DFT results

| Compound | Space group | Case | Functional | Remark | Result | experiment |
|---|---|---|---|---|---|---|
| Fm-3m Li2Se(111) on Fd-3m Ge(111) | - | - | r2SCAN+rVV10 with HSE06 band edges | - | valence offset (film less substrate) -0.702 eV; conduction offset (film less substrate) 2.30 eV | - |
| P6/mmm YGa2(0001) on Fm-3m MgO(100) | - | - | r2SCAN+rVV10 with HSE06 band edges | this method failed a lab check: a barrier's change between two metals on one substrate | electron barrier 1.47 eV; hole barrier 5.22 eV | - |
| Fm-3m Ni(111) on R-3c Al2O3(0001) | - | - | r2SCAN+rVV10 with HSE06 band edges | this method failed a lab check: a barrier's change between two metals on one substrate | electron barrier 5.42 eV; hole barrier 2.77 eV | Ni on Al2O3: Schottky barrier for electrons 3.5 eV (approximate, MOCVD film on GaN, reverse bias -1 V, thermal I-V activation energy) |
| SnInPt$_{2}$ | P-6m2 | (21-30)-oriented surface | DFT (r2SCAN) | - | surface energy 1.16 J/m2 | - |
| trigonal tin disulfide (0001)/tetragonal silver gallium sulfide (110) | - | - | r2SCAN+rVV10 | - | work of separation 0.204 J/m²; shortest distance across 3.26 Å; interface dipole 0.0266 eV | - |
| Cd$_{2}$SeTe(001)–gadolinium interface | - | - | r2SCAN with HSE06 band edges | this method failed a lab check: a barrier's change between two contacts on one III–V crystal; this method failed a lab check: a barrier's change between two nitrides or other such compounds on Si or Ge; 4f levels left out | electron barrier -0.0678 eV; hole barrier 1.16 eV | - |
| hexagonal boron nitride (0001) on top of orthorhombic Bi$_{2}$TeO$_{6}$(111) | - | - | r2SCAN+rVV10 with HSE06 band edges | - | valence offset (film less substrate) 1.26 eV; conduction offset (film less substrate) 3.81 eV | - |
| a-HfO$_{2}$–lanthanum interface | - | - | DFT (r2SCAN) | a learned potential made the glass | work function of the parted electrode 2.75 eV | - |